First-principles data

AlGa5P5As (P3m1, #156), N_{P} (site 1 of 5), sublattice concentration 1/15 by r2SCAN => calculated max. energy gap near E_F 0.615 eV, calculated HOMO-LUMO gap 0.615 eV
cadmium indate (I4_1/amd, #141), Se_{Cd}, sublattice concentration 1/4 by r2SCAN => calculated max. energy gap near E_F 1.149 eV, calculated HOMO-LUMO gap 0.154 eV
calcium metavanadate (C2/m, #12) by HISS => calculated max. energy gap near E_F 5.272 eV, calculated HOMO-LUMO gap 5.272 eV
BSiPN4 (R3) by HSE06 => calculated max. energy gap near E_F 5.663 eV, calculated HOMO-LUMO gap 5.663 eV
Se2S (C2, #5), Te_{S}, sublattice concentration 1/18 by PBEsol+D3 => calculated max. energy gap near E_F 1.120 eV, calculated HOMO-LUMO gap 1.120 eV
In5P3AsSb (Cm), neutral P vacancy (site 3 of 3), 30-atom cell by HSE06 => calculated max. energy gap near E_F 0.281 eV, calculated HOMO-LUMO gap 0.000 eV
LuGe2TaO8 (I-4, #82) by HSE12 => calculated max. energy gap near E_F 5.705 eV, calculated HOMO-LUMO gap 5.705 eV
NiCaF6 (R-3, #148) by CAM-B3LYP => calculated max. energy gap near E_F 7.937 eV, calculated HOMO-LUMO gap 7.937 eV
ZnSnSi2O7 (C2/c), Cd substituting for Zn, 1 in 4 by GW (G0W0 from r²SCAN) => calculated max. energy gap near E_F 5.417 eV, calculated HOMO-LUMO gap 5.417 eV
Ga3Al4P2As5 (I-4m2), Zn substituting for Al (next to 2 As and 2 P), 1 in 8 by MS-B86bl => calculated max. energy gap near E_F 1.284 eV, calculated HOMO-LUMO gap 0.000 eV
NaFeSe2O8 (C2/m), F substituting for O (site 3 of 3), 1 in 24 by HLE16 => calculated max. energy gap near E_F 1.132 eV, calculated HOMO-LUMO gap 0.034 eV
ScSbSe2Te (P1), neutral Sc vacancy (next to 3 Se and 3 Te), 30-atom cell by rVV10 => calculated max. energy gap near E_F 0.249 eV, calculated HOMO-LUMO gap 0.000 eV